- O-site vacancy in amorphous quaternary In–Ga–Zn–O, In:Ga:Zn = 1:1:2: DD-PBE0 (remark: a learned potential made the glass; not checked against measurements) standard deviation over samples of the long-range migration barrier from the deepest site, charge +2 0.16 eV
- SiH(CH3)3* → Si(CH3)3* + H* on Ru(0001) precovered with 11.8 F/nm², slab cell with a surface area of 1.02 nm²: rev-vdW-DF2 (remark: the barrier may be too high, as the path starts above the reactants' lowest state) r(Si···H) of the scissile bond in the transition structure 2.46 Å, rigid-slab imaginary frequency at the first-order saddle point, given as a positive number 38 1/cm, Bader charge on the adsorbate in the transition state (net) 0.42 e, zero-point energy correction to the forward activation energy -0.04 eV
- tungsten disilicide (I4/mmm, No. 139), Be on the W site (BeW): r2SCAN Bader charge on Be 1.54 e, local magnetic moment on Be 0 Bohr magnetons, relaxation volume -0.4 Å³, minimum Be-Si distance 2.46 Å, minimum Be-W distance 2.89 Å
- rhenium (P6_3/mmc, No. 194), under [2-1-10] uniaxial tensile stress: r2SCAN (remark: in r2SCAN the structure is unstable, or nearly so, even before it's strained; the structure may change to another form before the highest stress) shortest interatomic distance d(Re–Re) at the highest stress for pairs that were neighbours before straining 2.69 Å, d_max(Re–Re) at peak stress over the neighbour pairs of the undeformed lattice 3.15 Å
- nitrided SiO2 on 4H-SiC(11-20), Si atom (bonded to 1 H at 1.75 Å and 4 C at 1.90 to 1.96 Å; bonded to the added H; 5.2 Å into the 4H-SiC from the interface) at interstitial H (charge -1; 3.8 Å into the 4H-SiC from the interface) in a stack: HSE06 (remark: one small model of the interface) ground-state IAO charge of Si 1.06 e
- a-In–Ga–Zn–O with cation ratio In:Ga:Zn = 3:1:1, O atom (bonded to 3 In and 1 Zn at 1.94 to 2.33 Å), pristine, quenched model 8: r²SCAN with semicore states (remark: such values missed their lab check; a learned potential made the glass) oxygen-17 quadrupolar coupling C_Q 3.65 MHz
- wurtzite gallium nitride (P6_3mc, No. 186), Cu on the Ga site (CuGa), neutral defect with 2 unpaired electrons, concentration 1 × 10²⁰ cm⁻³, directionally averaged: r²SCAN + T-matrix and Boltzmann transport (remark: this method missed its lab check; leaves out scattering by the defect's spin or reorientation; rough, as its electronic state depends on the k-points) κL (300 K, defect mass perturbation only) 236 W/(m K), κ_lat at 300 K with the defect modeled as a pure force-constant perturbation 114 W/(m K)
- dititanium nitride (P4_2/mnm, No. 136), vacancy-mediated migration of Na, Ti-substitutional, in a pair with V_Ti, rich limits at Δμi = 0 or zero vacancy formation energy, whichever is reached first, without other compounds: r2SCAN (remark: this method missed its lab check; diffusion in real samples may be far faster) activation energy of diffusion with equilibrium vacancies, Ti-rich 5.92 eV, activation energy of diffusion with equilibrium vacancies, N-rich 3.71 eV
- Si0.5Ge0.5(100)-2×1 capped with one Cl per dimer atom, etch step (*Ge)2SiCl2 + Cl(g) → (*Ge)SiCl3 + *Ge• (Cl• breaking the Si-Ge back bond, from the Si side; once the site has reacted with 1 Cl2), site with one Si atom initially bonded to two Cl (2.03, 2.09 Å) and two Ge (2.37, 2.43 Å), 1.22 nm² surface cell: r²SCAN+rVV10 (remark: this method missed its lab check on barriers; a higher saddle may lie on the way; includes the strain of a crowded layer; one random arrangement of the alloy; semilocal DFT tends to lower or remove radicals' barriers; the path was followed in a higher electronic state; the saddle covers only a later part of the step; the saddle may be that of another motion) activation barrier relative to the adsorbed state 0.02 eV
- complexation equilibrium [VO(H2O)5]²⁺ + C5H7O2⁻ ⇌ [VO(C5H7O2)(H2O)3]⁺ + 2 H2O in water, ligand, in any protonation state: acetylacetonate: r²SCAN-D4/SMD//B3LYP-D4 with 12 explicit outer waters (remark: the same calculation in ωB97M-V/SMD missed its lab check; the method's mean absolute error on like measurements is 2.9 log units; a structure keeps a stray imaginary mode) lg K for complex formation at 25 °C 14.6
- chlorine transfer to the surface (AlCl3* → AlCl2* + Cl*) on θ-CuAl2(001) with Al termination and an initial I adatom density of 6.8 nm⁻², slab cell with a surface area of 1.46 nm²: r²SCAN+rVV10//rev-vdW-DF2 (remark: the same calculation in rev-vdW-DF2 missed its lab check on clean surfaces' barriers; the saddle has no imaginary mode on a rigid slab; the surface itself rearranges; the layer rearranges into a higher form than its reference, and a lower one may exist; it binds differently on the clean surface) change in transition-state energy from the clean surface, with both energies relative to the gas 1.81 eV
- monoclinic HfO2 (P21/c), Sc on Hf's site next to interstitial Cu, charge +1, spin 1/2, about C1 symmetry, nucleus: Hf with 7 O at 2.05 to 2.22 Å and 1 Cu at 2.59 Å, 2.59 Å from the atom with the most spin: r²SCAN on HSE06 geometries local spin population from Voronoi analysis -0.006 electrons
- rutile germanium dioxide (P4_2/mnm, No. 136), He interstitial migration, path: the lowest for long-range travel along one line, charge 0: r2SCAN (remark: not checked against measurements) activation energy for migration 0.16 eV, ΔVm (> 0 if the migration barrier rises under compression) 0.5 Å³, rate of change of the diffusion barrier with equibiaxial tensile strain in the (001) plane -20 meV/%, strain derivative of the migration barrier for uniaxial stress along [100] (tensile strain positive) -5 meV/%
- the reaction Al(CH3CH(CH2)CH3)(acac)* → Al(acac)* + CH3CH(CH2)CH3* on Al-terminated NiAl(100), acac: acetylacetonate: rev-vdW-DF2 (remark: this method puts whole depositions too far uphill) ΔE_rxn (species adsorbed separately) 0.40 eV
- gaseous Rh(C2H4)(CO), name: carbonyl(ethylene)rhodium: binary-encounter-Bethe (BEB) theory on Hartree-Fock orbitals with an ωB97M-V threshold (remark: not checked against measurements) Maxwellian electron-impact ionization rate coefficient at Te = 2 eV 6e-16 m³/s, Maxwellian electron-impact ionization rate coefficient at Te = 3 eV 3.8e-15 m³/s
- hydrolysis of the Si–N bond in the SiCN cluster model SiF3-N(CH3)SiH3 by H2O in aqueous solution, microsolvated by 3 additional waters, in pure water, associative channel: LC-ωPBE-D3(BJ)/SMD//B3LYP-D4 (remark: this method missed its lab check; no saddle was found, so a constrained structure stands in for it) ΔG‡ for Si-N bond cleavage via TS3 measured from the separated reactants at 25 °C -11.2 kJ mol⁻¹